First-principles data

1. H-terminated Si(110) (one H per top-layer Si atom), surface Si atom (bonded to 4 Si, and to Ru of the adsorbate; 1.9 Å below the adsorbate-free surface's top heavy atom) beside reacted RuO4 (split into HO3Ru (with H from the slab, on Si) and O (on Si)), at a coverage of 0.80/nm²: r2SCAN+rVV10 (remark: other products may be lower) minimum Si–Si bond length 2.32 Å, d_max(Si–Si) 2.55 Å, surface–adsorbate Si–Ru bond length 2.43 Å
2. 2H-MoS2 (P63/mmc) with a substitutional Zr_Mo density of 3.7×10²⁰ cm⁻³ (2% of the Mo sublattice), bulk layered structure, periodically repeated neutral impurities, r2SCAN+rVV10 lattice of the pure host, spin-orbit coupling not included: LAK on r2SCAN+rVV10 geometries (remark: not checked against measurements; its carriers just fill a band of the ordered array, and might be free in a random alloy) calculated doping-induced change in the separation of the host-like conduction and valence band edges -0.067 eV
3. otherwise H-covered GaN(0001)-2×2 with N adatoms, reaction OH* + H* → H2O(g) (recombinative desorption) at an adatom and the nearest rest atom (N-H and Ga-OH), 1.05 nm² cell: transition-state theory on RPBE//r2SCAN+rVV10 (remark: r2SCAN+rVV10 missed its lab check on barriers; the products lie above the transition state; the saddle may be that of another motion) base-10 logarithm of the barrier-crossing rate constant in s⁻¹ at 700 °C 0.3, base-10 logarithm of the barrier-crossing rate constant in s⁻¹ at 900 °C 2.5, base-10 logarithm of the barrier-crossing rate constant in s⁻¹ at 1100 °C 4.0
4. B on Si's site with added H near the interface of Si3N4 on Si(001), 9.3 Å into the Si from interface 1: HISS (remark: one site in one model; shallow levels aren't counted) Fermi-level-independent charge state within the band gap of Si 0.00 e
5. alpha-quartz SiO2 (P3221), P on Si's site next to Zr on Si's site, in its lowest form at each charge: DD-r2SCAN (remark: not checked against measurements) relaxation volume (charge state +1, electron reservoir at the VBM) 13.0 Å^3, relaxation volume for q = +1, EF at the CBM 33.7 Å^3, strain derivative of the defect formation energy, dE_f/dε, for biaxial tension in the (001) plane, q = +1, EF at the VBM -50 meV/%, minimum ∂E_form/∂ε over orientations, uniaxial tension along [100] with lateral relaxation, charge state +1, Fermi level at Ev -63 meV/%, formation energy change per unit tensile strain under [100] uniaxial stress, highest value over orientations, q = +1, EF at the valence band maximum 55 meV/%
6. GaAlAs2 (P-4m2) with Zn on 12.5% of the Al sites (1.4×10²¹ cm⁻³), ordered alloy, periodic array of neutral dopants, at the undoped r2SCAN lattice, no spin-orbit coupling: LAK on r2SCAN geometries (remark: the same calculation in HSE06 missed its lab check) calculated band-gap change ΔEg for jellium hole doping of the pure host to the same carrier concentration 0.018 eV, absorption-edge blueshift for the pristine host with as many holes and a uniform compensating background 0.340 eV, optical effective mass for the same hole doping modelled by a uniform neutralising background instead of dopants 0.529 m0, ħω_p (unscreened, undoped host with jellium background, equal hole density) 1.89 eV
7. single Bi adatom at an A step (with a square microfacet) of Pd(111): RPBE (remark: the same calculation in r2SCAN+rVV10 missed its lab check on metal adatoms; the slab's magnetism may be an artefact) adatom adsorption energy at the lower step edge, referenced to the isolated atom (negative if bound) -4.207 eV
8. unsupported (100) nanosheet comprising 6 cationic layers of orthorhombic Pca21-HfO2, polar axis: c, supercell: 1×2 (51 Å²), surfaces: bare, defects per supercell: 1 Ca_Hf + 1 V_O, dopant position: second cation layer: PBEsol on r2SCAN+rVV10 geometries (remark: not checked against measurements; includes a move of the O vacancy to the surface) solution energy per Ca, taking up rock-salt CaO and giving off monoclinic HfO2 0.425 eV per Ca, change in E_vac(dopant side) − E_vac(far side) due to doping -0.17 eV
9. the reaction SiFI* → SiI* + F* on Si-terminated Mo5Si3(110): RPBE//rev-vdW-DF2 (remark: not checked against measurements) ΔrE for separately adsorbed species 0.25 eV
10. isolated Nb adatom on the bare AlN(10-10) surface: r2SCAN+rVV10 (remark: functionals disagree on its spin) distance to the closest N atom at the transition state for the easiest surface hop 1.82 Å, adatom z coordinate at the saddle point of the easiest hop, with the clean surface's topmost atom at z = 0 1.76 Å, net Bader charge at the saddle point of the lowest-energy hopping path 0.46 e, adatom local spin magnetic moment, magnitude, by Hirshfeld analysis at the saddle of the minimum-barrier hop 2.31 μ_B
11. elementary step SiH3I* → SiH2I* + H* at the Co/Si-terminated (110) surface of CoSi2: rev-vdW-DF2 (remark: this method missed its lab check; it probably has a faster way to split) activation energy (Ea) relative to the adsorbed reactant state 0.08 eV, TS energy vs. gas-phase reactant -1.36 eV
12. cubic InP (F-43m), C replacing P next to O replacing P, charge 0, atom: In with 1 C at 2.18 Å and 2 P at 2.55 to 2.56 Å, 2.2 Å from the defect: PBEsol ΔSCF on r2SCAN geometries (remark: such values missed their lab check, which had only other elements; one k-point can split like atoms by about 0.3 eV) In 3d core-level binding energy shift from the defect-free crystal 0.24 eV
13. rutile SnO2 (P42/mnm), Ir replacing Sn, charge +1, spin 1, about D2h symmetry, nucleus: Sn with 6 O at 2.06 to 2.08 Å, 5.87 Å from the atom with the most spin, mean of 4 alike: DD-PBE0 on HSE06 geometries Voronoi atomic spin population ρ 0.000 electrons
14. gaseous PH(OH), name: hydrido(hydroxo)phosphorus: binary-encounter-Bethe (BEB) theory on G0W0 levels//ωB97X-D3(BJ) (remark: not checked against measurements) total electron impact ionisation cross-section at 70 eV 6.01 Å², total electron impact ionisation cross-section at 100 eV 5.81 Å², total electron impact ionisation cross-section at 200 eV 4.58 Å², total electron impact ionisation cross-section at 500 eV 2.68 Å², total electron impact ionisation cross-section at 1000 eV 1.62 Å²
15. reaction of Ni(CH3O)Cl with CH3OH to form Ni(CH3O)2 and HCl in the gas phase: PBE0-D3(BJ)//ωB97X-D3(BJ) (remark: the same calculation in ωB97M-V missed its lab check on transition metals' reaction enthalpies) enthalpy of reaction at 298 K 73.1 kJ/mol
16. clean Cu2O(111), reaction Cu* + CF3COOH(g) → Cu vacancy holding 1 H + Cu(CF3COO)(g) at a top Cu atom (originally bonded to 1 O), lateral cell area of 1.24 nm²: r2SCAN+rVV10 (remark: this method missed its lab check on which materials etch; its electronic state is in doubt) ΔE_rxn per atom removed (overall reaction) 2.28 eV
17. NaCl (Fm-3m), in tension along [111], other stresses relaxed: r2SCAN meta-GGA small-strain Young's modulus 38 GPa
18. the reaction CH3OH* → CH2OH* + H* on Mo(110) precovered with 1.7 C6H6 per nm², 1.75 nm² cell: harmonic transition-state theory on r2SCAN+rVV10//rev-vdW-DF2 (remark: the same calculation in rev-vdW-DF2 missed its lab check on clean surfaces' barriers; any barrier to entering the layer is left out) log10 of the reactive sticking probability at 300 °C, assuming no blocking by the layer -1.7
19. all-amorphous HfO2-on-Al2O3 stack, Al atom (bonded to 5 O at 1.77 to 1.94 Å; 2.3 Å from the defect's centre; 2.1 Å into the amorphous Al2O3 from the interface) at interstitial H (charge +1; 1.9 Å into the amorphous Al2O3 from the interface) in a stack: r2SCAN ΔSCF on HSE06 geometries (remark: atoms' shifts narrowly missed their lab check; one small model of the interface; the frozen core made Al's shifts 12% off in test molecules) EB − ⟨EB⟩ for Al 2p (average taken inside the amorphous Al2O3 without the defect) 0.88 eV
20. bare monoclinic WO3(001), ordered monolayer of the thiol C6HF5S (R-SH → RS* + H*, R = pentafluorophenyl, H* on a surface anion), 1.84 molecules per nm², 1 per cell: rev-vdW-DF2 (remark: protons moved, so the layer isn't quite the equation's product) average number of molecule–surface bonds 1 per molecule, d(S_mol–W_surf) 2.98 Å
21. theta-Al2O3 (C2/m), interstitial H atom, overall spin moment 0 μB when the defect charge is +1, 1 μB when it is 0: HISS + one-dimensional multiphonon theory with HSE06 coupling (remark: one charge is never the lowest (negative U); the carrier changes its orbital on the way; from an extrapolated curve; other routes probably dominate; such values missed their lab check badly, and real capture can be far faster) σn (direct multiphonon, 300 K, q = +1) 3.9e-15 cm²
22. bare Ag(111), etch step CH3F(g) → CH3 (on 2 Ag) + F (on 3 Ag) (CH3F breaking its C-F bond), 1.15 nm² cell: r2SCAN+rVV10 Bader charge of the reacting Ag at the TS 0.12 e, Bader charge of the reacting C at the TS 0.05 e, Bader charge of the reacting F at the TS -0.68 e
23. dissociation of adsorbed OCHCH2CO into adsorbed OCCH2CO and H on Ir(100): optB88-vdW//rev-vdW-DF2 (remark: the same calculation in rev-vdW-DF2 missed its lab check) activation energy (Ea) relative to the adsorbed reactant state 0.38 eV
24. a-GaZnO (Ga:Zn = 1:1), Zn atom (bonded to 4 O; 2.50 Å from the defect) at an O vacancy holding two H (charge 0; as two H on metals; the missing O was bonded to 2 Ga and 1 Zn; nearest metals Ga at 1.8 Å, Zn at 2.0 Å, Zn at 3.0 Å, Zn at 3.1 Å and Ga at 3.2 Å): LAK on r2SCAN geometries (remark: such values missed their lab check; a learned potential made the glass; includes a lasting rearrangement of the glass) ⁶⁷Zn quadrupolar coupling constant C_Q 17.0 MHz
25. the gas-phase ligand exchange ScBr3 + SiCl4 → ScBr2Cl + SiBrCl3: ωB97X-D3(BJ) activation entropy at 298 K and 1 bar relative to the separated reactants on the singlet surface -166.0 J/(mol K), zero-point energy correction to the activation enthalpy from separated reactants (singlet pathway) 1.2 kJ/mol
26. amorphous Si3N4 surface terminated with 4.3 NH2 and 4.3 NH per nm², etch step (*N)2(*NH)Si(NH2) + HF(g) + NH3(g) → (*N)(*NH)SiF(NH2) + *NH + NH3(g) (HF breaking the Si-N back bond (to *N), with NH3 as the proton's relay), Si site, reactant r(Si-N) = 1.71, 1.71, 1.81, 1.85 Å, rupture of the 1.81 Å bond, A_cell = 1.16 nm²: rev-vdW-DF2//r2SCAN+rVV10 (remark: r2SCAN+rVV10 missed its lab check on barriers; a lower path may exist; a proton is already shared or passed in the adsorbed state; its edge-sharing tetrahedra may be unusually reactive; one patch of a glass that a learned potential made; one site of one small amorphous model; the surface is metastable, as it has a lower form) activation energy from the adsorbed state 2.08 eV
27. hydroxylated h-La2O3(0001) with 10.0 OH/nm², reaction O-H* + La(iPrCp)3 → O-La(iPrCp)2* + iPrCpH (first ligand exchange), 1.20 nm² slab cell: RPBE//r2SCAN+rVV10 (remark: r2SCAN+rVV10 missed its lab check on barriers; a higher saddle may lie on the way) overall activation energy, largest rise from any state to a later one, with desorption included 1.62 eV
28. antipolar Pbca-Hf0.5Zr0.5O2 with 3.12% of the host cations replaced by strontium and 1.56% of the oxygen sites left vacant to compensate, +2% biaxial strain relative to the polar phase's (001) plane, lowest-energy orientation for this phase, one Zr16Hf15SrO63 SQS cell: DFT-LDA (remark: not checked against measurements) calculated VBM–CBM gap (counting any defect levels) 3.87 eV
29. reaction Cu(P(CH3)3)(acac)(g) + Al(CH3)3(g) → Cu(s) + Al(acac)(CH3)2(g) + P(CH3)3(g) + CH3(g), acac: acetylacetonate: RPBE//rev-vdW-DF2 (remark: this method missed its lab check, putting depositions too far uphill) reaction energy without zero-point or thermal corrections -0.33 eV, free energy change of the reaction at 200 °C, 1 bar of each gas -0.93 eV, free energy change of the reaction at 300 °C, 1 bar of each gas -1.03 eV, free energy change of the reaction at 400 °C, 1 bar of each gas -1.13 eV
30. Zn4SeS3 (P-43m), vanadium (V, which isn't a vacancy) on Zn's site, an ordered alloy, with the pure elements as reservoirs: HSE06 hybrid DFT (remark: a hybrid suits this metal reservoir poorly; not checked against measurements) formation energy ΔEf with the Fermi level at the center of the bandgap -0.20 eV, lowest-formation-energy charge state at midgap 1 e, defect formation energy of the +1 charge state for EF at the valence band edge -1.72 eV, defect formation energy of the 0 charge state for EF at the valence band edge -0.10 eV
31. Al3Pd2 (P-3m1), free-standing 1.03 nm diameter [10-10] nanowire, 38-atom Al22Pd16 repeat unit: PBEsol on rescaled r2SCAN geometries (remark: not checked against measurements) energy ΔE above the bulk crystal at T = 0 K with Pd metal as the reservoir for atoms in excess of stoichiometry 0.647 eV per atom, surface energy per nominal area at 0 K (excess atoms referenced to Pd metal) 1.68 J/m2
32. a single Bi adatom at a B step (with a triangular microfacet) of Ru(0001): RPBE (remark: the same calculation in r2SCAN+rVV10 missed its lab check on metal adatoms) adatom adsorption energy at the lower step edge, referenced to the isolated atom (negative if bound) -4.029 eV